compound & space group & functional & result \\
\hline
Fe2Pt6CuAg & Cm & EAM (force field) & bulk elastic modulus 226 GPa \\
BaAg2 & P6/mmm & r²SCAN & bulk elastic modulus 37 GPa \\
orthorhombic Cu$_{3}$Te$_{2}$ & Cmcm & BEEF-vdW & density of electronic states g(E) within roughly 0.2 eV on either side of the Fermi level 0.518 states/eV per atom \\
C20H10N2 & P-1 & DFT-LDA & directionally averaged hole effective mass (harmonic mean) 3.051 m0 \\
tetragonal CaPbTe$_{2}$ & P4/mmm & GGA-PBEsol & V/N 32.4 Å³ per atom \\
rhombohedral BSe$_{2}$Ta$_{2}$ & R-3m & rev-vdW-DF2 & V/N 17.7 Å³ per atom \\
C16H11N3 & P-1 & HSE06+D3 & lattice constant a 8.471 Å; b lattice parameter 8.759 Å; c lattice constant 8.919 Å; ρ$_{calc}$ 1.386 g/cc; mean nearest-neighbour distance 1.159 Å; shortest center-to-vertex distance in the H coordination polyhedron 1.078 Å \\
orthorhombic Ag$_{2}$Li$_{2}$S$_{4}$Ti & Aem2 & PET-OMat-S (machine-learned potential) & V/N 21.6 Å³ per atom \\